First-principles data

M06-2X predicts that 2H delafossite CuAlO2 has a calculated VBM–CBM gap of 7.29 eV.
r2SCAN predicts that ordered Sn0.5Ge0.1Si0.4 (Cm, no. 8) has an average volume per atom of 27.3 Å^3/atom.
LDA gives ordered ZnSe0.2Te0.8 (I-4, no. 82) an average volume per atom of 25.6 Å^3/atom.
HSE06+BSE gives XeC2O4F2 (P-1, no. 2) (on the lattice of XeN2O4F2) an exciton binding energy (lowest direct state) of 4.012 eV.
r2SCAN predicts that intermetallic Zr4Ti2TaBi (Amm2, no. 38) has an average volume per atom of 21.1 Å^3/atom.
HSE06 predicts that Zr2CrWTa4C8 (P-1, no. 2) (+3% biaxial strain in the (001) plane, other dimensions held) has a density of states N(E) averaged over approximately E_F ± 0.4 eV of 0.254 states/eV per atom, a near-E_F spin polarization of -5.41 %, a maximum site-projected spin moment of 2.684 μB, a strain energy per atom of 44.12 meV per atom and a mean in-plane stress (negative in compression) of 19.63 GPa.
PBEsol predicts that intermetallic Ba2Pd3Bi3 (Immm, no. 71) has a heat of formation of -0.65 eV per atom.
vdW-DF3-opt1 predicts that SrS3 (Aea2) (-1.2% biaxial strain in the (001) plane) has a calculated min. direct gap of 1.069 eV.
SevenNet-l3i5 (machine-learned potential) gives the potassium lithium zinc oxide KLiZnO2 (C2/m, no. 12) an average volume per atom of 13.4 Å^3/atom.
r2SCAN predicts that intermetallic NbMoRu2Co2 (Cm, no. 8) (-1% biaxial strain in the (001) plane) has a density of states N(E) averaged over approximately E_F ± 0.4 eV of 1.000 states/eV per atom.
r2SCAN predicts that CdZrSi2O7 (C2) (-4.5% uniaxial strain along [100], other dimensions held) has a m_e* of 0.58 m₀.
HSE06@PBE predicts that the magnesium cadmium zinc oxide Mg2CdZnO4 (Pm, no. 6) (-0.8% uniaxial strain along [100]) has a calculated min. direct gap of 2.990 eV.